Crystal, System, Theory, Remark, ²H quadrupole coupling constant C_Q [MHz], EFG tensor asymmetry
am-InGaZnO4, "H atom (neighbours Zn at 1.65 Å (which has 4 O), Zn at 1.67 Å (3 O); nearest O at 2.68 and 2.70 Å) at an O vacancy holding one H (charge +1; as H on metal; the missing O was bonded to 2 Ga and 1 Zn; nearest metals Zn at 2.2 Å, Ga at 2.2 Å, Ga at 2.4 Å, Zn at 2.8 Å and Ga at 3.2 Å)", LAK on r2SCAN geometries, "such values missed their lab check, which had only other elements; a learned potential made the glass", 0.074, 0.26